DFT results

According to one-shot HSE06 on r2SCAN+rVV10 orbitals and geometries, an unsupported 8-cation-layer HfO<sub>2</sub> (011) slab cleaved from the monoclinic P21/c phase (NH substituted for O on both faces, 1 per face per 37 Å² cell) (remark: not checked against measurements; sensitive to the arrangement of H) has a ΔIP vs. bare film (bulk VBM reference, mean of both surfaces) of 0.04 eV.